portlandite slaked lime was studied in HSE06, where its theoretical band gap equals 6.0 eV.
Within HSE06, Lu6UO12 (R-3, #148) is found to have a theoretical band gap of 3.8 eV.